formula  space group  case  theory  average distance from the Mn site to its 12 nearest neighbors [Å]
monoclinic Fe2Mn5Ni3  No. 12  fixed Fe2Pt5Ni3 cell  DFT-PBEsol  2.673
monoclinic Co4Pd3Mn2  No. 12  -  DFT-PBEsol  2.614
monoclinic MnCo2Pt4Ni  No. 10  -  DFT-PBEsol  2.654